First-principles data

formula	space group	functional	result
Ti2TaPo(PO4)6	R3	r2SCANh	E$_{f}$ -2.50 eV atom⁻¹
monoclinic SbPO$_{4}$	P2$_{1}$/m, monoclinic	r2SCAN+rVV10	G 24 GPa; Young's modulus of elasticity 62 GPa